DFT results

PBEsol (partly with r2SCAN force constants) + T-matrix and Boltzmann transport predicts that Cd on C's site in C (Fd-3m) (charge -2, no free-carrier scattering, 1e20 defects/cm³) (remark: the same calculation in r2SCAN missed its lab check on dopants that give free carriers; from a small supercell, whose images affect the defect strongly) has an average inverse relaxation time for phonon-defect scattering at 4 THz (force-constant change ΔK only) of 0.32 ns⁻¹, an average inverse relaxation time for phonon-defect scattering at 6 THz (force-constant change ΔK only) of 1.7 ns⁻¹, an average inverse relaxation time for phonon-defect scattering at 8 THz (force-constant change ΔK only) of 6.1 ns⁻¹, an average inverse relaxation time for phonon-defect scattering at 12 THz (force-constant change ΔK only) of 81 ns⁻¹, an average inverse relaxation time for phonon-defect scattering at 16 THz (force-constant change ΔK only) of 180 ns⁻¹ and an average inverse relaxation time for phonon-defect scattering at 24 THz (force-constant change ΔK only) of 110 ns⁻¹. PBEsol (partly with r2SCAN force constants) + T-matrix and Boltzmann transport predicts that vanadium replacing C in 4H-SiC (polytype 4H, cubic-like (k) C position, uncharged, 3 unpaired e⁻, V displaced on relaxation to an interstitial-like position next to the vacated site, 1E20 defects/cm3) (remark: the same calculation in r2SCAN missed its lab check; leaves out scattering by the defect's spin or reorientation; from a small supercell, whose images affect the defect strongly) has an average inverse relaxation time for phonon-defect scattering at 2 THz (force-constant change ΔK only) of 0.41 ns⁻¹, an average inverse relaxation time for phonon-defect scattering at 3 THz (force-constant change ΔK only) of 2.5 ns⁻¹, an average inverse relaxation time for phonon-defect scattering at 4 THz (force-constant change ΔK only) of 11 ns⁻¹, an average inverse relaxation time for phonon-defect scattering at 6 THz (force-constant change ΔK only) of 140 ns⁻¹, an average inverse relaxation time for phonon-defect scattering at 8 THz (force-constant change ΔK only) of 190 ns⁻¹ and an average inverse relaxation time for phonon-defect scattering at 12 THz (force-constant change ΔK only) of 170 ns⁻¹. HSE06 (partly with r2SCAN force constants) + T-matrix and Boltzmann transport gives Cr on B's site in BN (F-43m) (charge +1, 2 unpaired electrons, no free-carrier scattering, 1e20 defects/cm³) (remark: the same calculation in r2SCAN missed its lab check on dopants that give free carriers; the defect's scattering is probably a little low; leaves out scattering by the defect's spin or reorientation; from a small supercell, whose images affect the defect strongly) an average inverse relaxation time for phonon-defect scattering at 3 THz (force-constant change ΔK only) of 0.21 ns⁻¹, an average inverse relaxation time for phonon-defect scattering at 4 THz (force-constant change ΔK only) of 0.70 ns⁻¹, an average inverse relaxation time for phonon-defect scattering at 6 THz (force-constant change ΔK only) of 4.6 ns⁻¹, an average inverse relaxation time for phonon-defect scattering at 8 THz (force-constant change ΔK only) of 23 ns⁻¹, an average inverse relaxation time for phonon-defect scattering at 12 THz (force-constant change ΔK only) of 240 ns⁻¹ and an average inverse relaxation time for phonon-defect scattering at 16 THz (force-constant change ΔK only) of 120 ns⁻¹. HSE06 (partly with r2SCAN force constants) + T-matrix and Boltzmann transport predicts that Zr replacing Ga (Zr_Ga) in GaAs (net charge +1 per defect, number density 1 x 10^20/cm^3, scattering by free charge carriers excluded) (remark: the same calculation in r2SCAN missed its lab check on dopants that give free carriers; the defect's scattering is probably a little low; from a small supercell, whose images affect the defect strongly) has an average inverse relaxation time for phonon-defect scattering at 0.5 THz (force-constant change ΔK only) of 0.087 ns⁻¹, an average inverse relaxation time for phonon-defect scattering at 1 THz (force-constant change ΔK only) of 1.8 ns⁻¹, an average inverse relaxation time for phonon-defect scattering at 1.5 THz (force-constant change ΔK only) of 16 ns⁻¹, an average inverse relaxation time for phonon-defect scattering at 2 THz (force-constant change ΔK only) of 100 ns⁻¹, an average inverse relaxation time for phonon-defect scattering at 3 THz (force-constant change ΔK only) of 43 ns⁻¹ and an average inverse relaxation time for phonon-defect scattering at 4 THz (force-constant change ΔK only) of 5.0 ns⁻¹. HSE06 (partly with r2SCAN force constants) + T-matrix and Boltzmann transport predicts that As replacing Al (As_Al) in AlN (net charge +2 per defect, number density 1 x 10^20/cm^3, scattering by free charge carriers excluded) (remark: the same calculation in r2SCAN missed its lab check on dopants that give free carriers; the defect's scattering is probably a little low) has an average inverse relaxation time for phonon-defect scattering at 2 THz (force-constant change ΔK only) of 0.046 ns⁻¹, an average inverse relaxation time for phonon-defect scattering at 3 THz (force-constant change ΔK only) of 0.29 ns⁻¹, an average inverse relaxation time for phonon-defect scattering at 4 THz (force-constant change ΔK only) of 1.0 ns⁻¹, an average inverse relaxation time for phonon-defect scattering at 6 THz (force-constant change ΔK only) of 6.8 ns⁻¹, an average inverse relaxation time for phonon-defect scattering at 8 THz (force-constant change ΔK only) of 35 ns⁻¹ and an average inverse relaxation time for phonon-defect scattering at 12 THz (force-constant change ΔK only) of 42 ns⁻¹. PBEsol (partly with r2SCAN force constants) + T-matrix and Boltzmann transport predicts that Er replacing Zn (Er_Zn) in ZnO (net charge +1 per defect, number density 1 x 10^20/cm^3, scattering by free charge carriers excluded) (remark: the same calculation in r2SCAN missed its lab check on dopants that give free carriers; the defect's scattering is probably a little low) has an average inverse relaxation time for phonon-defect scattering at 1.5 THz (force-constant change ΔK only) of 47 ns⁻¹, an average inverse relaxation time for phonon-defect scattering at 2 THz (force-constant change ΔK only) of 46 ns⁻¹, an average inverse relaxation time for phonon-defect scattering at 3 THz (force-constant change ΔK only) of 29 ns⁻¹ and an average inverse relaxation time for phonon-defect scattering at 4 THz (force-constant change ΔK only) of 14 ns⁻¹. PBEsol (partly with r2SCAN force constants) + T-matrix and Boltzmann transport gives Mg on In's site in ZnInGaO4 (R3m) (ordered model, charge -1, no free-carrier scattering, 1e20 defects/cm³) (remark: the same calculation in r2SCAN missed its lab check on dopants that give free carriers; the defect's scattering is probably a little low; the real, disordered material conducts heat much less well) an average inverse relaxation time for phonon-defect scattering at 0.5 THz (force-constant change ΔK only) of 0.0058 ns⁻¹, an average inverse relaxation time for phonon-defect scattering at 1 THz (force-constant change ΔK only) of 0.089 ns⁻¹, an average inverse relaxation time for phonon-defect scattering at 1.5 THz (force-constant change ΔK only) of 0.39 ns⁻¹, an average inverse relaxation time for phonon-defect scattering at 2 THz (force-constant change ΔK only) of 1.0 ns⁻¹, an average inverse relaxation time for phonon-defect scattering at 3 THz (force-constant change ΔK only) of 18 ns⁻¹ and an average inverse relaxation time for phonon-defect scattering at 4 THz (force-constant change ΔK only) of 23 ns⁻¹. HSE06 (partly with r2SCAN force constants) + T-matrix and Boltzmann transport gives an interstitial vanadium atom in Si (q = +2, S = 3/2, without phonon–carrier scattering, n_def = 1×10²⁰ cm⁻³) (remark: the same calculation in r2SCAN missed its lab check on dopants that give free carriers; leaves out scattering by the defect's spin or reorientation) an average inverse relaxation time for phonon-defect scattering at 1 THz (force-constant change ΔK only) of 0.017 ns⁻¹, an average inverse relaxation time for phonon-defect scattering at 1.5 THz (force-constant change ΔK only) of 0.095 ns⁻¹, an average inverse relaxation time for phonon-defect scattering at 2 THz (force-constant change ΔK only) of 0.36 ns⁻¹, an average inverse relaxation time for phonon-defect scattering at 3 THz (force-constant change ΔK only) of 4.0 ns⁻¹, an average inverse relaxation time for phonon-defect scattering at 4 THz (force-constant change ΔK only) of 46 ns⁻¹ and an average inverse relaxation time for phonon-defect scattering at 6 THz (force-constant change ΔK only) of 110 ns⁻¹. PBEsol (partly with r2SCAN force constants) + T-matrix and Boltzmann transport gives B replacing Zr (B_Zr) in monoclinic ZrO2 (charge state -1, off-site B (interstitial–vacancy-like), free-carrier scattering neglected, defect concentration 1×10²⁰ cm⁻³) (remark: the same calculation in r2SCAN missed its lab check on dopants that give free carriers; the defect's scattering is probably a little low; the host's anharmonic force constants fit less well than usual) an average inverse relaxation time for phonon-defect scattering at 1.5 THz (force-constant change ΔK only) of 9.5 ns⁻¹, an average inverse relaxation time for phonon-defect scattering at 2 THz (force-constant change ΔK only) of 39 ns⁻¹, an average inverse relaxation time for phonon-defect scattering at 3 THz (force-constant change ΔK only) of 150 ns⁻¹, an average inverse relaxation time for phonon-defect scattering at 4 THz (force-constant change ΔK only) of 150 ns⁻¹, an average inverse relaxation time for phonon-defect scattering at 6 THz (force-constant change ΔK only) of 170 ns⁻¹ and an average inverse relaxation time for phonon-defect scattering at 8 THz (force-constant change ΔK only) of 190 ns⁻¹. PBEsol (partly with r2SCAN force constants) + T-matrix and Boltzmann transport gives H replacing O (H_O) in bixbyite In2O3 (Ia-3) (net charge +1 per defect, number density 1 x 10^20/cm^3, scattering by free charge carriers excluded) (remark: the same calculation in r2SCAN missed its lab check on dopants that give free carriers; the defect's scattering is probably a little low; rough, as an atom is too loosely held to be harmonic) an average inverse relaxation time for phonon-defect scattering at 0.5 THz (force-constant change ΔK only) of 0.11 ns⁻¹, an average inverse relaxation time for phonon-defect scattering at 1 THz (force-constant change ΔK only) of 2.5 ns⁻¹, an average inverse relaxation time for phonon-defect scattering at 1.5 THz (force-constant change ΔK only) of 36 ns⁻¹, an average inverse relaxation time for phonon-defect scattering at 2 THz (force-constant change ΔK only) of 73 ns⁻¹, an average inverse relaxation time for phonon-defect scattering at 3 THz (force-constant change ΔK only) of 47 ns⁻¹ and an average inverse relaxation time for phonon-defect scattering at 4 THz (force-constant change ΔK only) of 55 ns⁻¹. PBEsol (partly with r2SCAN force constants) + T-matrix and Boltzmann transport predicts that a substitutional Cd impurity (Cd_Ge) in Ge (net charge -2 per defect, number density 1 x 10^20/cm^3, scattering by free charge carriers excluded) (remark: the same calculation in r2SCAN missed its lab check on dopants that give free carriers; the host's gap nearly or wholly closes in this functional; sensitive to a small gap between the defect's levels) has an average inverse relaxation time for phonon-defect scattering at 0.5 THz (force-constant change ΔK only) of 0.081 ns⁻¹, an average inverse relaxation time for phonon-defect scattering at 1 THz (force-constant change ΔK only) of 1.8 ns⁻¹, an average inverse relaxation time for phonon-defect scattering at 1.5 THz (force-constant change ΔK only) of 79 ns⁻¹, an average inverse relaxation time for phonon-defect scattering at 2 THz (force-constant change ΔK only) of 100 ns⁻¹, an average inverse relaxation time for phonon-defect scattering at 3 THz (force-constant change ΔK only) of 56 ns⁻¹ and an average inverse relaxation time for phonon-defect scattering at 4 THz (force-constant change ΔK only) of 2.8 ns⁻¹. r2SCAN + T-matrix and Boltzmann transport predicts that Se replacing O (Se_O) in beta-Ga2O3 (threefold-coordinated O site with two octahedral Ga neighbors, neutral charge state, defect concentration 1×10²⁰ cm⁻³) (remark: this method missed its lab check; the longest shear waves are probably too slow) has an average inverse relaxation time for phonon-defect scattering at 1 THz (force-constant change ΔK only) of 0.13 ns⁻¹. HSE06 (partly with r2SCAN force constants) + T-matrix and Boltzmann transport gives interstitial P in alpha-Al2O3 (R-3c) (charge +3, no free-carrier scattering, 1e20 defects/cm³) (remark: the same calculation in r2SCAN missed its lab check on dopants that give free carriers; the defect's scattering is probably a little low) an average inverse relaxation time for phonon-defect scattering at 2 THz (force-constant change ΔK only) of 1.7 ns⁻¹, an average inverse relaxation time for phonon-defect scattering at 3 THz (force-constant change ΔK only) of 9.8 ns⁻¹, an average inverse relaxation time for phonon-defect scattering at 4 THz (force-constant change ΔK only) of 42 ns⁻¹, an average inverse relaxation time for phonon-defect scattering at 6 THz (force-constant change ΔK only) of 360 ns⁻¹, an average inverse relaxation time for phonon-defect scattering at 8 THz (force-constant change ΔK only) of 310 ns⁻¹ and an average inverse relaxation time for phonon-defect scattering at 12 THz (force-constant change ΔK only) of 280 ns⁻¹. HSE06 (partly with r2SCAN force constants) + T-matrix and Boltzmann transport predicts that an interstitial Si atom (Si_i) in GaP (net charge +2 per defect, number density 1 x 10^20/cm^3, scattering by free charge carriers excluded) (remark: the same calculation in r2SCAN missed its lab check on dopants that give free carriers; the defect's scattering is probably a little low; from a small supercell, whose images affect the defect strongly) has an average inverse relaxation time for phonon-defect scattering at 0.5 THz (force-constant change ΔK only) of 0.0023 ns⁻¹, an average inverse relaxation time for phonon-defect scattering at 1 THz (force-constant change ΔK only) of 0.042 ns⁻¹, an average inverse relaxation time for phonon-defect scattering at 1.5 THz (force-constant change ΔK only) of 0.39 ns⁻¹, an average inverse relaxation time for phonon-defect scattering at 2 THz (force-constant change ΔK only) of 3.2 ns⁻¹ and an average inverse relaxation time for phonon-defect scattering at 3 THz (force-constant change ΔK only) of 69 ns⁻¹. PBEsol (partly with r2SCAN force constants) + T-matrix and Boltzmann transport gives B replacing Al (B_Al) in AlSb (neutral defects at 1e20 cm⁻³) (remark: the same calculation in r2SCAN missed its lab check) an average inverse relaxation time for phonon-defect scattering at 0.5 THz (force-constant change ΔK only) of 0.031 ns⁻¹, an average inverse relaxation time for phonon-defect scattering at 1 THz (force-constant change ΔK only) of 0.76 ns⁻¹, an average inverse relaxation time for phonon-defect scattering at 1.5 THz (force-constant change ΔK only) of 15 ns⁻¹, an average inverse relaxation time for phonon-defect scattering at 2 THz (force-constant change ΔK only) of 66 ns⁻¹ and an average inverse relaxation time for phonon-defect scattering at 3 THz (force-constant change ΔK only) of 61 ns⁻¹. HSE06 (partly with r2SCAN force constants) + T-matrix and Boltzmann transport gives Cr replacing Ga (Cr_Ga) in GaN (q = +1, S = 2/2, without phonon–carrier scattering, n_def = 1×10²⁰ cm⁻³) (remark: the same calculation in r2SCAN missed its lab check on dopants that give free carriers; the defect's scattering is probably a little low; leaves out scattering by the defect's spin or reorientation; the change in the bonds probably reaches beyond the atoms calculated; from a small supercell, whose images affect the defect strongly) an average inverse relaxation time for phonon-defect scattering at 1 THz (force-constant change ΔK only) of 0.0067 ns⁻¹, an average inverse relaxation time for phonon-defect scattering at 1.5 THz (force-constant change ΔK only) of 0.037 ns⁻¹, an average inverse relaxation time for phonon-defect scattering at 2 THz (force-constant change ΔK only) of 0.13 ns⁻¹, an average inverse relaxation time for phonon-defect scattering at 3 THz (force-constant change ΔK only) of 0.73 ns⁻¹, an average inverse relaxation time for phonon-defect scattering at 4 THz (force-constant change ΔK only) of 2.9 ns⁻¹ and an average inverse relaxation time for phonon-defect scattering at 6 THz (force-constant change ΔK only) of 14 ns⁻¹.